Relaxed structures from a DFT study of Cr on Ag's site at the 1/2⟨110⟩ edge dislocation in Ag (Fm-3m)

They can include metastable forms and reference structures, such as a clean host or a free molecule. Learned potentials proposed many of the starting structures, and made any amorphous part.

The defect in the dipole's cell (Ag743Cr, net moment 4.1 μB), relaxed in PBEsol with the first 502 atoms held:
744
Lattice="44.7243 0 0 0.0742 28.0606 2.4825 0 0 9.93" pbc="T T T"
Ag 17.828 1.309 0.727
Ag 14.84 1.382 0.706
Ag 21.371 8.113 0.733
Ag 26.768 0.944 0.816
Ag 29.738 0.881 0.825
Ag 32.713 0.858 0.827
Ag 35.686 0.871 0.828
Ag 38.652 0.923 0.821
Ag 41.619 1.02 0.801
Ag 23.794 1.052 0.793
Ag 20.813 1.187 0.76
Ag 2.205 8.219 0.763
Ag 18.615 8.267 0.823
Ag 4.942 8.344 0.886
Ag 15.89 8.344 0.969
Ag 7.666 8.354 1.034
Ag 10.408 8.318 1.119
Ag 13.159 8.323 1.093
Ag 7.291 3.689 1.427
Ag 10.323 3.689 1.405
Ag 13.361 3.683 1.412
Ag 16.388 3.652 1.448
Ag 22.384 3.413 1.539
Ag 1.283 3.509 1.516
Ag 19.396 3.549 1.497
Ag 4.277 3.631 1.471
Ag 28.517 10.221 1.529
Ag 31.339 10.193 1.513
Ag 34.165 10.188 1.512
Ag 36.99 10.206 1.524
Ag 39.812 10.262 1.542
Ag 28.304 3.215 1.581
Ag 31.247 3.175 1.585
Ag 34.188 3.17 1.587
Ag 37.128 3.201 1.586
Ag 25.353 3.294 1.567
Ag 40.073 3.27 1.574
Ag 43.03 3.377 1.551
Ag 25.702 10.288 1.553
Ag 22.903 10.407 1.585
Ag 42.62 10.367 1.566
Ag 20.121 10.562 1.635
Ag 39.712 17.345 1.584
Ag 25.831 17.373 1.585
Ag 17.342 10.686 1.708
Ag 23.053 17.515 1.652
Ag 20.268 17.665 1.696
Ag 17.464 17.769 1.726
Ag 14.562 10.723 1.789
Ag 8.808 5.973 2.09
Ag 11.844 5.965 2.076
Ag 14.892 5.957 2.115
Ag 32.773 19.72 2.148
Ag 17.975 5.896 2.209
Ag 5.738 5.956 2.161
Ag 30.025 19.703 2.204
Ag 35.52 19.691 2.205
Ag 41.464 5.625 2.344
Ag 23.972 5.651 2.331
Ag 44.409 5.737 2.311
Ag 21.005 5.773 2.288
Ag 2.676 5.865 2.253
Ag 32.761 12.556 2.338
Ag 27.299 19.698 2.344
Ag 38.246 19.675 2.345
Ag 29.819 5.511 2.363
Ag 32.726 5.492 2.366
Ag 35.631 5.503 2.367
Ag 38.542 5.545 2.361
Ag 26.904 5.562 2.354
Ag 27.154 12.611 2.386
Ag 29.958 12.569 2.353
Ag 35.565 12.558 2.35
Ag 38.371 12.588 2.378
Ag 24.356 12.707 2.422
Ag 41.173 12.672 2.41
Ag 21.567 12.853 2.458
Ag 18.78 12.996 2.5
Ag 24.57 19.807 2.48
Ag 40.269 26.726 2.541
Ag 25.29 26.754 2.535
Ag 22.306 26.885 2.501
Ag 19.326 27.015 2.471
Ag 16.354 27.112 2.452
Ag 15.985 13.076 2.55
Ag 21.801 19.961 2.551
Ag 18.983 20.08 2.573
Ag 31.277 26.631 2.572
Ag 34.289 26.625 2.573
Ag 37.287 26.649 2.564
Ag 28.276 26.666 2.561
Ag 19.32 1.252 3.226
Ag 13.339 1.399 3.183
Ag 16.335 1.353 3.197
Ag 31.307 7.837 3.17
Ag 34.17 7.833 3.171
Ag 25.595 7.933 3.179
Ag 28.447 7.867 3.174
Ag 37.033 7.854 3.174
Ag 39.893 7.911 3.177
Ag 22.768 8.042 3.195
Ag 42.737 8.008 3.181
Ag 0.821 8.142 3.21
Ag 28.582 14.949 3.192
Ag 31.373 14.935 3.154
Ag 34.161 14.929 3.153
Ag 36.953 14.933 3.188
Ag 25.787 15.014 3.243
Ag 39.749 14.986 3.238
Ag 28.253 0.907 3.305
Ag 31.225 0.865 3.309
Ag 34.2 0.86 3.31
Ag 37.169 0.891 3.308
Ag 25.282 0.993 3.289
Ag 40.134 0.966 3.295
Ag 22.304 1.118 3.26
Ag 43.105 1.082 3.269
Ag 19.987 8.192 3.252
Ag 3.578 8.291 3.299
Ag 22.998 15.146 3.287
Ag 20.211 15.298 3.324
Ag 17.251 8.322 3.375
Ag 6.304 8.363 3.445
Ag 17.415 15.407 3.36
Ag 20.63 22.358 3.43
Ag 17.692 22.455 3.404
Ag 14.527 8.338 3.522
Ag 23.609 22.231 3.481
Ag 9.034 8.334 3.572
Ag 11.785 8.315 3.603
Ag 26.657 22.117 3.568
Ag 38.895 22.092 3.571
Ag 29.737 22.073 3.653
Ag 32.779 22.068 3.678
Ag 35.819 22.06 3.653
Ag 5.781 3.67 3.93
Ag 8.806 3.692 3.894
Ag 11.843 3.686 3.887
Ag 14.876 3.675 3.91
Ag 32.771 17.316 3.92
Ag 35.542 17.3 3.949
Ag 23.871 3.349 4.037
Ag 41.549 3.32 4.047
Ag 44.516 3.442 4.017
Ag 20.892 3.481 4.002
Ag 2.778 3.575 3.977
Ag 17.894 3.609 3.955
Ag 27.108 10.249 4.022
Ag 29.928 10.204 4.002
Ag 32.752 10.188 3.993
Ag 35.578 10.193 3.999
Ag 38.402 10.228 4.015
Ag 24.3 10.341 4.05
Ag 41.218 10.309 4.035
Ag 27.222 17.332 4.026
Ag 30.001 17.311 3.951
Ag 38.321 17.31 4.025
Ag 26.83 3.249 4.058
Ag 29.776 3.19 4.066
Ag 32.718 3.168 4.068
Ag 35.658 3.181 4.069
Ag 38.599 3.23 4.064
Ag 44.016 10.436 4.065
Ag 21.511 10.482 4.09
Ag 24.442 17.438 4.104
Ag 18.733 10.634 4.151
Ag 15.952 10.715 4.233
Ag 21.663 17.594 4.159
Ag 18.868 17.723 4.195
Ag 22.225 24.591 4.223
Ag 19.252 24.716 4.192
Ag 13.175 10.72 4.3
Ag 31.262 24.349 4.346
Ag 34.299 24.343 4.347
Ag 28.23 24.369 4.316
Ag 37.328 24.352 4.319
Ag 25.218 24.456 4.268
Ag 16.433 5.937 4.64
Ag 7.278 5.972 4.6
Ag 10.327 5.968 4.559
Ag 13.363 5.963 4.571
Ag 31.397 19.716 4.645
Ag 34.149 19.71 4.645
Ag 19.499 5.839 4.736
Ag 4.199 5.92 4.693
Ag 28.363 5.532 4.842
Ag 31.273 5.498 4.847
Ag 34.178 5.494 4.849
Ag 37.086 5.52 4.848
Ag 25.441 5.602 4.827
Ag 40.001 5.581 4.837
Ag 22.495 5.708 4.795
Ag 42.932 5.678 4.812
Ag 1.173 5.801 4.769
Ag 31.359 12.56 4.825
Ag 34.163 12.555 4.823
Ag 36.968 12.568 4.845
Ag 28.661 19.69 4.751
Ag 36.885 19.673 4.752
Ag 28.556 12.584 4.85
Ag 39.773 12.623 4.877
Ag 25.754 12.651 4.886
Ag 22.96 12.776 4.922
Ag 25.937 19.738 4.901
Ag 17.839 27.069 4.942
Ag 20.174 12.93 4.96
Ag 17.383 13.045 5.007
Ag 23.192 19.886 5.006
Ag 20.397 20.026 5.048
Ag 26.782 26.703 5.033
Ag 38.779 26.68 5.037
Ag 23.798 26.817 5.001
Ag 20.815 26.952 4.968
Ag 29.774 26.643 5.051
Ag 32.783 26.625 5.056
Ag 35.791 26.632 5.053
Ag 32.767 14.932 5.63
Ag 35.556 14.927 5.65
Ag 20.813 1.187 5.725
Ag 17.828 1.309 5.692
Ag 14.84 1.382 5.671
Ag 29.877 7.848 5.654
Ag 32.739 7.832 5.652
Ag 35.602 7.84 5.655
Ag 27.019 7.895 5.659
Ag 38.464 7.878 5.658
Ag 24.177 7.982 5.667
Ag 41.318 7.954 5.66
Ag 21.371 8.113 5.698
Ag 44.147 8.07 5.673
Ag 2.206 8.219 5.728
Ag 29.979 14.938 5.652
Ag 38.352 14.95 5.695
Ag 27.184 14.973 5.7
Ag 24.391 15.073 5.749
Ag 26.768 0.944 5.781
Ag 29.738 0.881 5.79
Ag 32.713 0.858 5.792
Ag 35.686 0.87 5.793
Ag 38.651 0.923 5.786
Ag 41.619 1.02 5.766
Ag 23.794 1.052 5.758
Ag 18.615 8.267 5.788
Ag 21.605 15.224 5.789
Ag 18.814 15.36 5.824
Ag 4.942 8.344 5.851
Ag 15.89 8.344 5.934
Ag 22.113 22.297 5.934
Ag 19.157 22.411 5.897
Ag 7.666 8.354 5.999
Ag 25.123 22.168 6.002
Ag 10.408 8.318 6.084
Ag 13.159 8.323 6.058
Ag 28.201 22.086 6.099
Ag 37.353 22.067 6.1
Ag 31.261 22.07 6.155
Ag 34.295 22.064 6.155
Ag 4.277 3.631 6.436
Ag 7.291 3.689 6.392
Ag 10.324 3.689 6.37
Ag 13.361 3.683 6.378
Ag 16.388 3.652 6.413
Ag 31.386 17.315 6.411
Ag 34.156 17.31 6.41
Ag 28.304 3.215 6.546
Ag 25.353 3.294 6.532
Ag 40.073 3.27 6.54
Ag 22.384 3.413 6.504
Ag 43.03 3.377 6.516
Ag 1.283 3.509 6.481
Ag 19.396 3.549 6.462
Ag 28.517 10.221 6.494
Ag 31.34 10.193 6.478
Ag 34.165 10.188 6.477
Ag 36.99 10.206 6.489
Ag 25.702 10.289 6.518
Ag 39.812 10.262 6.507
Ag 42.62 10.367 6.531
Ag 28.612 17.314 6.467
Ag 36.931 17.296 6.466
Ag 39.712 17.345 6.549
Ag 25.831 17.373 6.55
Ag 31.247 3.175 6.55
Ag 34.188 3.17 6.552
Ag 37.128 3.201 6.55
Ag 22.903 10.407 6.55
Ag 20.121 10.562 6.6
Ag 23.053 17.515 6.617
Ag 17.343 10.687 6.673
Ag 20.268 17.665 6.661
Ag 17.464 17.769 6.691
Ag 23.719 24.522 6.727
Ag 20.736 24.657 6.689
Ag 17.773 24.765 6.664
Ag 14.563 10.723 6.754
Ag 32.781 24.347 6.833
Ag 35.816 24.342 6.819
Ag 26.722 24.403 6.775
Ag 29.744 24.354 6.817
Ag 38.835 24.379 6.779
Ag 11.843 5.965 7.041
Ag 5.738 5.956 7.126
Ag 8.807 5.973 7.055
Ag 14.893 5.957 7.08
Ag 32.773 19.72 7.113
Ag 2.676 5.865 7.218
Ag 17.974 5.896 7.174
Ag 30.026 19.703 7.169
Ag 35.52 19.691 7.17
Ag 29.819 5.511 7.328
Ag 32.726 5.492 7.331
Ag 35.631 5.503 7.332
Ag 38.542 5.546 7.326
Ag 26.904 5.562 7.319
Ag 41.464 5.625 7.309
Ag 23.972 5.651 7.296
Ag 44.409 5.737 7.276
Ag 21.005 5.773 7.252
Ag 29.958 12.569 7.318
Ag 32.761 12.556 7.303
Ag 35.565 12.558 7.314
Ag 38.371 12.589 7.343
Ag 27.299 19.698 7.309
Ag 38.246 19.675 7.31
Ag 27.154 12.611 7.351
Ag 24.356 12.707 7.386
Ag 41.173 12.673 7.375
Ag 21.567 12.853 7.423
Ag 24.57 19.807 7.445
Ag 19.326 27.015 7.436
Ag 16.354 27.112 7.416
Ag 18.78 12.996 7.465
Ag 15.985 13.076 7.515
Ag 21.801 19.961 7.516
Ag 18.983 20.08 7.538
Ag 31.277 26.631 7.537
Ag 34.289 26.625 7.538
Ag 37.287 26.649 7.529
Ag 28.276 26.666 7.526
Ag 40.269 26.726 7.506
Ag 25.29 26.754 7.5
Ag 22.306 26.885 7.466
Ag 13.339 1.398 8.148
Ag 31.307 7.837 8.135
Ag 34.17 7.833 8.136
Ag 25.595 7.933 8.144
Ag 28.447 7.867 8.139
Ag 37.033 7.854 8.139
Ag 39.893 7.911 8.141
Ag 42.737 8.008 8.146
Ag 31.374 14.934 8.119
Ag 34.161 14.929 8.118
Ag 22.304 1.118 8.225
Ag 43.105 1.082 8.234
Ag 19.32 1.252 8.191
Ag 16.335 1.353 8.162
Ag 22.768 8.043 8.16
Ag 0.821 8.142 8.175
Ag 19.987 8.192 8.217
Ag 28.582 14.949 8.157
Ag 36.954 14.932 8.153
Ag 25.787 15.014 8.208
Ag 39.749 14.986 8.203
Ag 28.253 0.907 8.27
Ag 31.225 0.865 8.274
Ag 34.2 0.86 8.275
Ag 37.169 0.891 8.273
Ag 25.282 0.993 8.254
Ag 40.134 0.966 8.26
Ag 3.578 8.291 8.264
Ag 17.251 8.322 8.34
Ag 22.998 15.146 8.252
Ag 20.211 15.298 8.289
Ag 17.414 15.407 8.325
Ag 6.304 8.363 8.41
Ag 23.609 22.231 8.445
Ag 20.63 22.358 8.395
Ag 17.692 22.455 8.369
Ag 9.034 8.333 8.537
Ag 14.527 8.338 8.487
Ag 26.657 22.117 8.533
Ag 38.895 22.092 8.536
Ag 11.785 8.315 8.568
Ag 29.736 22.073 8.618
Ag 32.778 22.068 8.644
Ag 35.819 22.06 8.618
Ag 2.778 3.575 8.942
Ag 17.894 3.609 8.92
Ag 5.782 3.67 8.895
Ag 8.805 3.692 8.86
Ag 11.843 3.686 8.852
Ag 14.877 3.675 8.874
Ag 30 17.311 8.915
Ag 32.771 17.316 8.884
Ag 35.542 17.3 8.913
Ag 26.83 3.249 9.023
Ag 29.776 3.19 9.031
Ag 32.718 3.168 9.033
Ag 35.658 3.181 9.034
Ag 38.599 3.23 9.029
Ag 23.871 3.349 9.002
Ag 41.55 3.319 9.012
Ag 44.516 3.442 8.982
Ag 20.893 3.481 8.967
Ag 27.108 10.249 8.987
Ag 29.928 10.204 8.967
Ag 32.752 10.188 8.958
Ag 35.578 10.193 8.964
Ag 38.402 10.228 8.98
Ag 24.3 10.341 9.015
Ag 41.218 10.309 9
Ag 44.016 10.436 9.03
Ag 27.222 17.332 8.99
Ag 38.321 17.309 8.989
Ag 21.51 10.483 9.055
Ag 18.732 10.634 9.116
Ag 24.442 17.438 9.068
Ag 21.663 17.594 9.123
Ag 15.952 10.715 9.198
Ag 18.868 17.723 9.159
Ag 25.218 24.456 9.233
Ag 22.225 24.591 9.188
Ag 19.252 24.716 9.157
Ag 13.175 10.721 9.265
Ag 31.262 24.349 9.311
Ag 34.3 24.343 9.312
Ag 28.231 24.369 9.281
Ag 37.328 24.352 9.284
Ag 10.328 5.968 9.524
Ag 13.363 5.963 9.535
Ag 16.434 5.937 9.606
Ag 7.278 5.973 9.566
Ag 31.397 19.716 9.609
Ag 34.149 19.71 9.609
Ag 1.173 5.801 9.734
Ag 19.5 5.839 9.701
Ag 4.199 5.92 9.658
Ag 28.661 19.69 9.715
Ag 36.885 19.673 9.716
Ag 28.363 5.532 9.807
Ag 31.273 5.498 9.812
Ag 34.178 5.494 9.814
Ag 37.086 5.52 9.813
Ag 25.441 5.602 9.792
Ag 40.001 5.581 9.802
Ag 22.495 5.708 9.76
Ag 42.932 5.678 9.777
Ag 28.556 12.584 9.816
Ag 31.36 12.56 9.79
Ag 34.163 12.555 9.788
Ag 36.968 12.568 9.81
Ag 39.773 12.623 9.842
Ag 25.754 12.651 9.851
Ag 22.961 12.776 9.887
Ag 20.174 12.93 9.925
Ag 25.937 19.739 9.865
Ag 20.815 26.952 9.932
Ag 17.839 27.069 9.906
Ag 17.383 13.045 9.972
Ag 23.192 19.886 9.97
Ag 20.397 20.026 10.012
Ag 29.774 26.643 10.015
Ag 32.783 26.625 10.02
Ag 35.791 26.632 10.017
Ag 26.782 26.703 9.997
Ag 38.779 26.68 10.001
Ag 23.798 26.817 9.965
Ag 29.877 7.848 10.619
Ag 32.739 7.832 10.617
Ag 35.602 7.84 10.62
Ag 27.019 7.895 10.624
Ag 38.464 7.878 10.623
Ag 24.177 7.982 10.632
Ag 41.318 7.954 10.625
Ag 44.147 8.07 10.638
Ag 29.979 14.938 10.616
Ag 32.767 14.932 10.595
Ag 35.557 14.928 10.613
Ag 38.352 14.95 10.66
Ag 27.184 14.973 10.664
Ag 24.391 15.073 10.713
Ag 21.605 15.224 10.753
Ag 18.814 15.36 10.788
Ag 22.113 22.297 10.898
Ag 19.158 22.411 10.861
Ag 25.123 22.168 10.966
Ag 28.2 22.085 11.064
Ag 31.261 22.07 11.119
Ag 34.295 22.064 11.119
Ag 37.354 22.067 11.065
Ag 28.612 17.314 11.432
Ag 31.387 17.315 11.375
Ag 34.156 17.31 11.374
Ag 36.93 17.296 11.43
Ag 17.773 24.765 11.628
Ag 26.722 24.403 11.739
Ag 38.835 24.379 11.743
Ag 23.719 24.522 11.691
Ag 20.736 24.657 11.653
Ag 32.781 24.346 11.797
Ag 35.816 24.342 11.783
Ag 29.744 24.354 11.781
Ag 2.851 1.277 0.74
Ag 5.831 1.37 0.713
Ag 8.823 1.406 0.7
Ag 11.834 1.407 0.699
Ag 44.594 1.149 0.772
Ag 0.684 10.512 1.604
Ag 3.462 10.66 1.666
Ag 6.243 10.734 1.748
Ag 42.491 17.479 1.652
Ag 0.552 17.631 1.697
Ag 3.354 17.749 1.722
Ag 6.171 17.829 1.734
Ag 14.646 17.823 1.748
Ag 9.02 10.731 1.816
Ag 11.79 10.718 1.832
Ag 8.996 17.844 1.756
Ag 11.821 17.844 1.76
Ag 43.965 12.809 2.443
Ag 7.437 27.151 2.445
Ag 10.409 27.177 2.445
Ag 13.383 27.162 2.445
Ag 2.026 12.96 2.481
Ag 4.818 13.069 2.526
Ag 40.978 19.774 2.482
Ag 43.25 26.848 2.509
Ag 1.503 26.981 2.479
Ag 4.473 27.087 2.456
Ag 7.613 13.107 2.575
Ag 10.404 13.104 2.604
Ag 13.192 13.098 2.594
Ag 43.747 19.926 2.555
Ag 1.842 20.052 2.572
Ag 4.695 20.139 2.566
Ag 7.542 20.188 2.569
Ag 10.41 20.202 2.581
Ag 13.273 20.192 2.584
Ag 16.134 20.155 2.579
Ag 1.361 1.216 3.238
Ag 4.34 1.33 3.208
Ag 7.324 1.394 3.188
Ag 10.328 1.41 3.181
Ag 42.54 15.107 3.281
Ag 0.602 15.26 3.318
Ag 3.396 15.387 3.349
Ag 6.198 15.457 3.382
Ag 9.003 15.479 3.408
Ag 11.807 15.477 3.414
Ag 14.612 15.459 3.394
Ag 0.198 22.324 3.434
Ag 3.137 22.428 3.404
Ag 6.052 22.5 3.392
Ag 8.958 22.534 3.387
Ag 11.865 22.539 3.388
Ag 14.774 22.514 3.391
Ag 41.943 22.197 3.484
Ag 2.074 10.591 4.115
Ag 41.102 17.404 4.104
Ag 4.852 10.709 4.188
Ag 43.881 17.557 4.16
Ag 1.95 17.696 4.194
Ag 4.761 17.791 4.213
Ag 7.582 17.837 4.23
Ag 10.408 17.847 4.243
Ag 13.234 17.837 4.238
Ag 16.056 17.801 4.22
Ag 43.329 24.555 4.229
Ag 1.577 24.683 4.197
Ag 4.53 24.782 4.177
Ag 7.472 24.842 4.169
Ag 16.297 24.804 4.174
Ag 10.411 24.864 4.167
Ag 13.352 24.852 4.169
Ag 7.633 10.738 4.269
Ag 10.405 10.721 4.314
Ag 40.338 24.426 4.272
Ag 42.57 12.736 4.909
Ag 0.633 12.887 4.943
Ag 39.61 19.711 4.902
Ag 2.989 27.039 4.949
Ag 5.955 27.128 4.931
Ag 14.869 27.142 4.929
Ag 8.921 27.169 4.927
Ag 11.895 27.173 4.927
Ag 3.421 13.023 4.985
Ag 6.216 13.093 5.035
Ag 42.356 19.851 5.01
Ag 41.76 26.783 5.007
Ag 44.74 26.915 4.976
Ag 9.009 13.108 5.076
Ag 11.798 13.102 5.087
Ag 14.588 13.092 5.057
Ag 0.427 19.993 5.051
Ag 3.262 20.101 5.059
Ag 17.56 20.122 5.059
Ag 6.118 20.168 5.061
Ag 8.98 20.198 5.064
Ag 11.841 20.2 5.066
Ag 14.704 20.178 5.064
Ag 44.595 1.149 5.737
Ag 2.851 1.277 5.705
Ag 5.831 1.369 5.678
Ag 8.823 1.406 5.666
Ag 11.834 1.407 5.664
Ag 41.146 15.039 5.743
Ag 43.933 15.184 5.783
Ag 1.997 15.329 5.817
Ag 4.796 15.43 5.847
Ag 16.013 15.439 5.86
Ag 7.601 15.474 5.878
Ag 10.406 15.48 5.897
Ag 13.209 15.471 5.889
Ag 43.439 22.262 5.938
Ag 1.671 22.38 5.9
Ag 4.596 22.468 5.881
Ag 7.506 22.521 5.873
Ag 10.412 22.541 5.87
Ag 13.319 22.531 5.872
Ag 16.231 22.489 5.879
Ag 40.429 22.137 6.005
Ag 0.684 10.512 6.569
Ag 3.463 10.66 6.631
Ag 42.491 17.479 6.618
Ag 6.243 10.733 6.714
Ag 0.551 17.631 6.662
Ag 3.355 17.75 6.688
Ag 6.171 17.818 6.706
Ag 8.995 17.845 6.722
Ag 11.821 17.844 6.725
Ag 14.646 17.823 6.713
Ag 41.835 24.488 6.732
Ag 0.094 24.621 6.694
Ag 3.056 24.737 6.669
Ag 6.002 24.818 6.653
Ag 14.825 24.833 6.653
Ag 8.942 24.858 6.651
Ag 11.881 24.863 6.651
Ag 9.02 10.73 6.781
Ag 11.791 10.717 6.797
Ag 43.965 12.809 7.408
Ag 2.026 12.959 7.446
Ag 40.977 19.774 7.447
Ag 1.503 26.981 7.444
Ag 4.473 27.087 7.421
Ag 7.437 27.152 7.41
Ag 10.408 27.176 7.41
Ag 13.383 27.162 7.41
Ag 4.818 13.069 7.491
Ag 7.613 13.107 7.54
Ag 43.747 19.926 7.519
Ag 1.841 20.052 7.542
Ag 13.273 20.192 7.547
Ag 16.134 20.155 7.544
Ag 43.25 26.848 7.473
Ag 10.405 13.103 7.569
Ag 13.192 13.099 7.559
Ag 4.695 20.139 7.553
Ag 7.542 20.187 7.556
Ag 10.41 20.202 7.551
Ag 10.327 1.409 8.146
Ag 1.361 1.215 8.203
Ag 4.341 1.33 8.173
Ag 7.324 1.394 8.153
Ag 42.54 15.108 8.247
Ag 0.602 15.26 8.283
Ag 3.395 15.386 8.314
Ag 6.198 15.46 8.347
Ag 9.004 15.478 8.373
Ag 11.807 15.477 8.379
Ag 14.611 15.46 8.359
Ag 41.943 22.197 8.449
Ag 0.198 22.324 8.399
Ag 3.135 22.429 8.371
Ag 6.053 22.49 8.365
Ag 8.96 22.535 8.353
Ag 11.864 22.539 8.353
Ag 14.774 22.514 8.357
Ag 2.074 10.591 9.08
Ag 41.103 17.404 9.069
Ag 43.882 17.558 9.125
Ag 4.531 24.78 9.142
Ag 7.471 24.84 9.134
Ag 16.298 24.804 9.139
Ag 10.411 24.865 9.133
Ag 13.353 24.853 9.133
Ag 4.852 10.709 9.153
Ag 7.633 10.738 9.234
Ag 1.952 17.696 9.159
Ag 4.766 17.8 9.182
Ag 7.578 17.846 9.2
Ag 10.407 17.848 9.207
Ag 13.233 17.837 9.203
Ag 16.055 17.801 9.185
Ag 40.338 24.426 9.237
Ag 43.329 24.555 9.194
Ag 1.577 24.683 9.163
Ag 10.405 10.721 9.279
Ag 42.57 12.736 9.873
Ag 0.633 12.886 9.908
Ag 3.421 13.024 9.95
Ag 39.609 19.71 9.867
Ag 44.74 26.916 9.94
Ag 2.99 27.037 9.914
Ag 5.955 27.125 9.896
Ag 14.869 27.142 9.894
Ag 8.921 27.167 9.892
Ag 11.895 27.173 9.892
Ag 6.216 13.096 9.999
Ag 9.009 13.109 10.041
Ag 14.588 13.092 10.022
Ag 42.354 19.851 9.974
Ag 0.424 19.993 10.016
Ag 3.274 20.101 10.024
Ag 17.562 20.122 10.024
Cr 6.117 20.166 10.025
Ag 8.967 20.198 10.029
Ag 11.845 20.2 10.031
Ag 14.706 20.178 10.029
Ag 41.759 26.783 9.972
Ag 11.798 13.101 10.052
Ag 41.146 15.038 10.708
Ag 43.933 15.183 10.749
Ag 1.997 15.329 10.781
Ag 4.796 15.432 10.812
Ag 16.014 15.439 10.825
Ag 7.6 15.476 10.843
Ag 4.603 22.46 10.841
Ag 7.499 22.511 10.833
Ag 10.41 22.54 10.835
Ag 13.318 22.531 10.837
Ag 16.231 22.489 10.843
Ag 10.406 15.48 10.861
Ag 13.21 15.47 10.855
Ag 43.439 22.262 10.903
Ag 1.672 22.38 10.865
Ag 40.429 22.137 10.97
Ag 3.055 24.737 11.633
Ag 6.002 24.815 11.618
Ag 14.824 24.833 11.618
Ag 8.942 24.858 11.616
Ag 11.881 24.863 11.615
Ag 41.836 24.488 11.697
Ag 0.094 24.621 11.659
